{"formula": "Li2Po", "sg": "Fm-3m, No. 225", "xc": "r2SCAN+rVV10", "mean Bader charge on lithium atoms [e]": 0.88, "mean Bader charge on polonium atoms [e]": -1.75}
{"formula": "In3Ga2Sn4", "sg": "C2/c, No. 15", "xc": "DFT (r2SCAN)", "mean Bader charge on indium atoms [e]": 0.17, "mean Bader charge on gallium atoms [e]": -0.08, "mean Bader charge on tin atoms [e]": -0.09}
{"formula": "Cs2Ce2TeS3", "sg": "P3m1, No. 156", "xc": "r2SCAN+rVV10", "mean Bader charge on cesium atoms [e]": 0.77, "mean Bader charge on cerium atoms [e]": 1.84, "mean Bader charge on tellurium atoms [e]": -1.19, "mean Bader charge on sulfur atoms [e]": -1.35}
{"formula": "Tl2AcSbS4", "sg": "Imma, No. 74", "xc": "r2SCAN+rVV10", "mean Bader charge on thallium atoms [e]": 0.57, "mean Bader charge on actinium atoms [e]": 2.05, "mean Bader charge on antimony atoms [e]": 1.27, "mean Bader charge on sulfur atoms [e]": -1.11}
{"formula": "Ba2YUS6", "sg": "P21/c, No. 14", "xc": "r2SCAN+rVV10", "mean Bader charge on barium atoms [e]": 1.53, "mean Bader charge on yttrium atoms [e]": 2.02, "mean Bader charge on uranium atoms [e]": 2.19, "mean Bader charge on sulfur atoms [e]": -1.21}
{"formula": "Sr2WN3", "sg": "P-1, No. 2", "xc": "DFT (r2SCAN)", "mean Bader charge on strontium atoms [e]": 1.51, "mean Bader charge on tungsten atoms [e]": 1.91, "mean Bader charge on nitrogen atoms [e]": -1.64}
{"formula": "HfZrGeC", "sg": "P-6m2", "xc": "DFT (r2SCAN)", "mean Bader charge on hafnium atoms [e]": 1.74, "mean Bader charge on zirconium atoms [e]": 1.64, "mean Bader charge on germanium atoms [e]": -1.18, "mean Bader charge on carbon atoms [e]": -2.21}
{"formula": "YTiSi3", "sg": "P63/mmc, No. 194", "xc": "DFT (r2SCAN)", "mean Bader charge on yttrium atoms [e]": 1.74, "mean Bader charge on titanium atoms [e]": 1.16, "mean Bader charge on silicon atoms [e]": -0.97}
{"formula": "HfZr9In2", "sg": "P4/mmm, No. 123", "xc": "DFT (r2SCAN)", "mean Bader charge on hafnium atoms [e]": -0.28, "mean Bader charge on zirconium atoms [e]": 0.36, "mean Bader charge on indium atoms [e]": -1.49}
{"formula": "Ca2YAl9", "sg": "R-3m, No. 166", "xc": "DFT (r2SCAN)", "mean Bader charge on calcium atoms [e]": 1.25, "mean Bader charge on yttrium atoms [e]": 1.52, "mean Bader charge on aluminum atoms [e]": -0.45}
{"formula": "C8H16N4O2", "sg": "P21/c", "xc": "r2SCAN+rVV10", "mean Bader charge on carbon atoms [e]": 0.50, "mean Bader charge on hydrogen atoms [e]": 0.08, "mean Bader charge on oxygen atoms [e]": -1.12, "mean Bader charge on nitrogen atoms [e]": -0.74}
{"formula": "Sr3Ir2H12", "sg": "P-3m1, No. 164", "xc": "DFT (r2SCAN)", "mean Bader charge on strontium atoms [e]": 1.57, "mean Bader charge on iridium atoms [e]": -0.02, "mean Bader charge on hydrogen atoms [e]": -0.39}
{"formula": "CaMgInSn", "sg": "Pmmm, No. 47", "xc": "DFT (r2SCAN)", "mean Bader charge on calcium atoms [e]": 1.27, "mean Bader charge on magnesium atoms [e]": 1.30, "mean Bader charge on indium atoms [e]": -1.07, "mean Bader charge on tin atoms [e]": -1.50}
{"formula": "CsKCeS3", "sg": "C2/c, No. 15", "xc": "r2SCAN+rVV10", "mean Bader charge on cesium atoms [e]": 0.82, "mean Bader charge on potassium atoms [e]": 0.81, "mean Bader charge on cerium atoms [e]": 1.92, "mean Bader charge on sulfur atoms [e]": -1.18}
{"formula": "Ti6Bi2As", "sg": "P-62m, No. 189", "xc": "DFT (r2SCAN)", "mean Bader charge on titanium atoms [e]": 0.93, "mean Bader charge on bismuth atoms [e]": -1.65, "mean Bader charge on arsenic atoms [e]": -2.27}
{"formula": "C6H8Li2O4", "sg": "P-1", "xc": "r2SCAN+rVV10", "mean Bader charge on lithium atoms [e]": 0.91, "mean Bader charge on hydrogen atoms [e]": 0.01, "mean Bader charge on carbon atoms [e]": 0.58, "mean Bader charge on oxygen atoms [e]": -1.35}